[r2SCAN+rVV10//rev-vdW-DF2] SiH₃SiH₂SiH₂ bound to the Si-terminated (210) face of TiSi (unit cell with b < c < a) (remark: the same calculation in rev-vdW-DF2 missed its lab check; an adsorbate has partly split): formation energy referenced to gas-phase SiH₄ and H₂ = -2.34 eV
[RPBE//rev-vdW-DF2] OH adsorbate on Pt(111) (remark: the same calculation in rev-vdW-DF2 missed its lab check): formation energy referenced to gas-phase H₂O and H₂ = 1.13 eV
[RPBE//rev-vdW-DF2] CCC adsorbate on Rh(211) (remark: the same calculation in rev-vdW-DF2 missed its lab check): formation energy referenced to gas-phase CH₄ and H₂ = 5.45 eV
[r2SCAN+rVV10//rev-vdW-DF2] ring fragment cyclo[CCCHCHCH] adsorbed on the Al-terminated Al₃Ta(110) facet (remark: the same calculation in rev-vdW-DF2 missed its lab check): formation energy referenced to gas-phase CH₄ and H₂ = 7.05 eV
[HSE] an O vacancy near the interface of Si4O5N2 on Si(001), 0.6 Å into the Si from interface 2, at a site bonded to 2 Si, Fermi level at the VBM of Si, against O2 molecules (remark: one site in one model; a nearby site is lower; a lower state of another sort isn't counted; not checked against measurements): formation energy, charge state 0 = 4.08 eV
[optB88-vdW//rev-vdW-DF2] Al(CH₃)₂ adsorbate on Mo(110) (remark: the same calculation in rev-vdW-DF2 missed its lab check; some starts fell apart, so it may be short-lived): E_f [reference phases: Al(s), CH₄(g), H₂(g)] = -0.27 eV
[RPBE//rev-vdW-DF2] cyclo[C(CH2CH3)CH2CH2CHCH] adsorbed on Ru(10-15) (remark: the same calculation in rev-vdW-DF2 missed its lab check): formation energy referenced to gas-phase CH₄ and H₂ = 6.40 eV
[rev-vdW-DF2] adsorbed CH₃CNCH₃ on the Si-terminated (011) facet of IrSi (axes chosen so that b < a < c) (remark: this method missed its lab check): reaction energy to form it from the gases CH₄, NH₃ and H₂ = 1.76 eV